First-principles data

[r2SCAN] Na3SbO3 [I-43m]: avg. on-site spring constant k of Na = 61 N/m, avg. on-site spring constant k of Sb = 383 N/m, avg. on-site spring constant k of O = 161 N/m
[r2SCAN] monoclinic FeMnOTe [P2_1/m, monoclinic]: ω_max = 546 cm⁻¹, mean vibrational frequency = 214 cm⁻¹, Debye temperature from the mean lattice vibrational frequency = 410 K, max. phononic bandgap width = 122 cm⁻¹, zero-point energy = 39.8 meV per atom, mass-specific isochoric heat capacity at 298 K = 0.349 kJ/(kg K)
[r2SCAN + SOC] orthorhombic magnesium telluromolybdate (MgMoTeO6) [P2_12_12, orthorhombic], hole carriers: maximum PF/τ at 300 K = 21 ×10¹⁰ W/(m K² s), maximum PF/τ at 600 K = 27 ×10¹⁰ W/(m K² s), maximum PF/τ at 900 K = 27 ×10¹⁰ W/(m K² s)
[r2SCAN + SOC] tetragonal tantalum phosphide (TaP) [I4_1md, tetragonal], n-type carriers (remark: The undoped crystal's own electrons and holes change the coefficient by 10 μV/K or more up to 10²⁰ per cm³ at 300 K, up to 10²⁰ at 600 K and up to 10²¹ at 900 K, and the second set's often at heavier doping and lower temperature too. Those values hang on the overlap, and on giving electrons and holes the same relaxation time. r2SCAN can close a real gap. HSE06 gives these bands no gap): thermopower at 600 K for a doping level of 1e+18 cm⁻³ = -20 μV K⁻¹, thermopower at 600 K for a doping level of 1e+19 cm⁻³ = -25 μV K⁻¹, thermopower at 600 K for a doping level of 1e+20 cm⁻³ = -65 μV K⁻¹, thermopower at 600 K for a doping level of 1e+21 cm⁻³ = -96 μV K⁻¹